| crystal | case | method | remark | result |
|---|---|---|---|---|
| hcp Ru(0001) / 4 atomic planes of Mo2N (fcc metal with ordered N in half of its octahedral holes)(001) / hcp Ru(0001) junction | listed from the bottom up, matched at 17:6:17 surface cells, strained by up to 2.3%, each crystal's close-packed rows turned from the last one's by 4° then 4° | r2SCAN | an idealized interface | interlayer spacing (between the Mo2N and the upper Ru) 2.30 Å; shortest N-Ru distance (between the Mo2N and the upper Ru) 2.15 Å; shortest Mo-Ru distance (between the Mo2N and the upper Ru) 2.45 Å |
| bcc Mo(110) / 6 atomic planes of Ta-terminated anti-CdI2-type Ta2N(0001) / bcc Mo(110) junction | listed from the bottom up, matched at 9:8:9 surface cells, strained by up to 2.5%, close-packed rows parallel | r2SCAN | an idealized interface | interlayer spacing (between the Ta2N and the upper Mo) 2.34 Å; shortest N-Mo distance (between the Ta2N and the upper Mo) 3.72 Å; shortest Ta-Mo distance (between the Ta2N and the upper Mo) 2.73 Å |
| the fcc Ir(111) / 1 atomic plane of bcc W(110) / fcc Ir(111) junction | listed from the bottom up, matched at 15:14:15 surface cells, strained by up to 1.8%, each crystal's close-packed rows turned from the last one's by 11° then 11°, the two leads twinned | r2SCAN | an idealized interface; a layer is distorted or partly rebuilt | interlayer spacing (between the W and the upper Ir) 2.18 Å; shortest W-Ir distance (between the W and the upper Ir) 2.67 Å |
| the bcc Mo(110) / D513 Pd2Al3(11-20) junction | listed from the bottom up, matched at 11:2 surface cells, strained by up to 0.6%, each crystal's close-packed rows turned from the last one's by 8° | r2SCAN | an idealized interface | interlayer spacing (between the lower Mo and the upper Pd2Al3) 2.26 Å; shortest Mo-Al distance (between the lower Mo and the upper Pd2Al3) 2.59 Å; shortest Mo-Pd distance (between the lower Mo and the upper Pd2Al3) 2.71 Å |
| Si-terminated fluorite CoSi2(111) / 4 atomic planes of bcc W(110) / Si-terminated fluorite CoSi2(111) junction | listed from the bottom up, matched at 8:15:8 surface cells, strained by up to 3.4%, each crystal's close-packed rows turned from the last one's by 5° then 5°, the two leads aligned | r2SCAN | an idealized interface | interlayer spacing (between the lower CoSi2 and the W) 2.08 Å; shortest Si-W distance (between the lower CoSi2 and the W) 2.37 Å; shortest Co-W distance (between the lower CoSi2 and the W) 2.74 Å |
| bcc Mo(110) / D513 Ni2Al3(11-20) junction | listed from the bottom up, matched at 9:2 surface cells, strained by up to 1.9%, each crystal's close-packed rows turned from the last one's by 12° | r2SCAN | an idealized interface | interlayer spacing (between the lower Mo and the upper Ni2Al3) 2.26 Å; shortest Mo-Al distance (between the lower Mo and the upper Ni2Al3) 2.62 Å; shortest Mo-Ni distance (between the lower Mo and the upper Ni2Al3) 2.55 Å |
| MnP-type NiSi(010) / 4 atomic planes of bcc Ta(110) / bcc W(110) junction | listed from the bottom up, matched at 3:11:12 surface cells, strained by up to 0.9%, each crystal's close-packed rows turned from the last one's by 7° then 29° | r2SCAN | an idealized interface; a lower structure may exist | interlayer spacing (between the Ta and the upper W) 2.42 Å; shortest Ta-W distance (between the Ta and the upper W) 2.62 Å |
| fcc Rh(111)/N-terminated NaCl-type TiN(111) (7 atomic layers)/fcc Rh(111) stack | listed from the bottom up, matched at 9:7:9 surface cells, strained by up to 1.2%, each crystal's close-packed rows turned from the last one's by 19° then 19°, the two leads twinned | r2SCAN | an idealized interface | interlayer spacing (between the lower Rh and the TiN) 1.88 Å; shortest Rh-N distance (between the lower Rh and the TiN) 1.98 Å; shortest Rh-Ti distance (between the lower Rh and the TiN) 2.91 Å |
| bcc W(110)/bcc W(110) contact with a bcc Mo(110) interlayer 2 atomic planes thick | listed from the bottom up, strained by up to 0.4%, close-packed rows parallel | r2SCAN | an idealized interface | interlayer spacing (between the Mo and the upper W) 2.23 Å; shortest Mo-W distance (between the Mo and the upper W) 2.74 Å |
| the N-terminated rock-salt TiN(111) / L12 Al3Sc(111) junction | listed from the bottom up, matched at 4:1 surface cells, strained by up to 1.8%, close-packed rows parallel | r2SCAN | an idealized interface | interlayer spacing (between the lower TiN and the upper Al3Sc) 1.13 Å; shortest N-Al distance (between the lower TiN and the upper Al3Sc) 2.00 Å; shortest N-Sc distance (between the lower TiN and the upper Al3Sc) 2.17 Å; shortest Ti-Al distance (between the lower TiN and the upper Al3Sc) 2.95 Å; shortest Ti-Sc distance (between the lower TiN and the upper Al3Sc) 3.09 Å |
| bcc Mo(110) / 4 atomic planes of CsCl-type RuAl(110) / bcc Mo(110) junction | listed from the bottom up, matched at 4:2:4 surface cells, strained by up to 2.8%, close-packed rows parallel | r2SCAN | an idealized interface | interlayer spacing (between the RuAl and the upper Mo) 2.20 Å; shortest Al-Mo distance (between the RuAl and the upper Mo) 2.77 Å; shortest Ru-Mo distance (between the RuAl and the upper Mo) 2.59 Å |
| hcp Ru(0001) – MnP-type PtSi(010) heterointerface | listed from the bottom up, matched at 16:3 surface cells, strained by up to 2.5%, each crystal's close-packed rows turned from the last one's by 8° | r2SCAN | an idealized interface; a lower structure may exist | interlayer spacing (between the lower Ru and the upper PtSi) 2.16 Å; shortest Ru-Si distance (between the lower Ru and the upper PtSi) 2.34 Å; shortest Ru-Pt distance (between the lower Ru and the upper PtSi) 2.64 Å |
| fcc Cu (bottom) / fcc Rh (top) interface on (110) planes | listed from the bottom up, matched at 9:8 surface cells, strained by up to 0.1%, each crystal's close-packed rows turned from the last one's by 19° | r2SCAN | an idealized interface | interlayer spacing (between the lower Cu and the upper Rh) 1.35 Å; shortest Cu-Rh distance (between the lower Cu and the upper Rh) 2.35 Å |
| bcc Mo(110) / Al3-terminated C15 Al2Ca(111) junction | listed from the bottom up, matched at 12:3 surface cells, strained by up to 2.6%, close-packed rows parallel | r2SCAN | an idealized interface | interlayer spacing (between the lower Mo and the upper Al2Ca) 2.15 Å; shortest Mo-Al distance (between the lower Mo and the upper Al2Ca) 2.61 Å; shortest Mo-Ca distance (between the lower Mo and the upper Al2Ca) 3.75 Å |
| B20 CoSi(001) / 7 atomic planes of Ta-terminated rock-salt TaN(111) / B20 CoSi(001) junction | listed from the bottom up, matched at 5:12:5 surface cells, strained by up to 2.7%, each crystal's close-packed rows turned from the last one's by 7° then 7° | r2SCAN | an idealized interface | interlayer spacing (between the TaN and the upper CoSi) 2.38 Å; shortest N-Si distance (between the TaN and the upper CoSi) 3.35 Å; shortest N-Co distance (between the TaN and the upper CoSi) 3.33 Å; shortest Ta-Si distance (between the TaN and the upper CoSi) 2.41 Å; shortest Ta-Co distance (between the TaN and the upper CoSi) 2.37 Å |
| hcp Ru(0001) / D513 Ni2Al3(11-20) junction | listed from the bottom up, matched at 11:2 surface cells, strained by up to 2.3%, each crystal's close-packed rows turned from the last one's by 2° | r2SCAN | an idealized interface | interlayer spacing (between the lower Ru and the upper Ni2Al3) 2.17 Å; shortest Ru-Al distance (between the lower Ru and the upper Ni2Al3) 2.52 Å; shortest Ru-Ni distance (between the lower Ru and the upper Ni2Al3) 2.49 Å |
| junction with 2 atomic layers of NaCl-type TiN(001) sandwiched between bcc W(110) electrodes | listed from the bottom up, matched at 15:12:15 surface cells, strained by up to 2.2%, each crystal's close-packed rows turned from the last one's by 8° then 8° | r2SCAN | an idealized interface | interlayer spacing (between the lower W and the TiN) 2.12 Å; shortest W-N distance (between the lower W and the TiN) 2.10 Å; shortest W-Ti distance (between the lower W and the TiN) 2.65 Å |
| the B20 CoSi(001) / 4 atomic planes of rock-salt TiN(001) / B20 CoSi(001) junction | listed from the bottom up, matched at 1:2:1 surface cells, strained by up to 2.4%, each crystal's close-packed rows turned from the last one's by 23° then 23° | r2SCAN | an idealized interface | interlayer spacing (between the lower CoSi and the TiN) 2.37 Å; shortest Si-N distance (between the lower CoSi and the TiN) 1.94 Å; shortest Si-Ti distance (between the lower CoSi and the TiN) 2.58 Å; shortest Co-N distance (between the lower CoSi and the TiN) 1.98 Å; shortest Co-Ti distance (between the lower CoSi and the TiN) 2.53 Å |
| hcp Ru(0001)/NaCl-type TiN(001)/hcp Ru(0001) double interface enclosing 4 atomic planes of TiN | listed from the bottom up, matched at 16:11:16 surface cells, strained by up to 2.1%, each crystal's close-packed rows turned from the last one's by 4° then 4° | r2SCAN | an idealized interface | interlayer spacing (between the TiN and the upper Ru) 2.24 Å; shortest N-Ru distance (between the TiN and the upper Ru) 2.17 Å; shortest Ti-Ru distance (between the TiN and the upper Ru) 2.43 Å |
| the CsCl-type NiAl(110) / 7 atomic planes of N-terminated rock-salt TaN(111) / CsCl-type NiAl(110) junction | listed from the bottom up, matched at 8:11:8 surface cells, strained by up to 2.4%, each crystal's close-packed rows turned from the last one's by 8° then 8° | r2SCAN | an idealized interface; a lower structure may exist | interlayer spacing (between the lower NiAl and the TaN) 1.70 Å; shortest Al-N distance (between the lower NiAl and the TaN) 1.86 Å; shortest Al-Ta distance (between the lower NiAl and the TaN) 2.90 Å; shortest Ni-N distance (between the lower NiAl and the TaN) 1.88 Å; shortest Ni-Ta distance (between the lower NiAl and the TaN) 2.59 Å |
| the fcc Ir(111) / one sheet of 2H-TaS2 / fcc Ir(111) junction | listed from the bottom up, matched at 13:9:13 surface cells, strained by up to 1%, each crystal's close-packed rows turned from the last one's by 14° then 14°, the two leads twinned, taking the sheet's zigzag rows | r2SCAN+rVV10 | an idealized interface | interlayer spacing (between the lower Ir and the 2H-TaS2) 2.27 Å; shortest Ir-S distance (between the lower Ir and the 2H-TaS2) 2.33 Å; shortest Ir-Ta distance (between the lower Ir and the 2H-TaS2) 3.81 Å |
| bcc W(110) / 7 atomic planes of N-terminated rock-salt TiN(111) / hcp Ru(0001) junction | listed from the bottom up, matched at 10:9:12 surface cells, strained by up to 3.1%, each crystal's close-packed rows turned from the last one's by 0° then 29° | r2SCAN | an idealized interface | interlayer spacing (between the lower W and the TiN) 1.22 Å; shortest W-N distance (between the lower W and the TiN) 2.06 Å; shortest W-Ti distance (between the lower W and the TiN) 2.87 Å |
| the fcc Ir(111) / 7 atomic planes of hcp Ti(0001) / fcc Ir(111) junction | listed from the bottom up, matched at 16:13:16 surface cells, strained by up to 1.8%, each crystal's close-packed rows turned from the last one's by 14° then 14°, the two leads twinned | r2SCAN | an idealized interface | interlayer spacing (between the lower Ir and the Ti) 2.17 Å; shortest Ir-Ti distance (between the lower Ir and the Ti) 2.38 Å |
| the fcc Cu(111) / 7 atomic planes of hcp Ru(0001) / fcc Cu(111) junction | listed from the bottom up, matched at 13:12:13 surface cells, strained by up to 1.8%, each crystal's close-packed rows turned from the last one's by 16° then 16°, the two leads aligned | r2SCAN | an idealized interface | interlayer spacing (between the Ru and the upper Cu) 2.29 Å; shortest Ru-Cu distance (between the Ru and the upper Cu) 2.46 Å |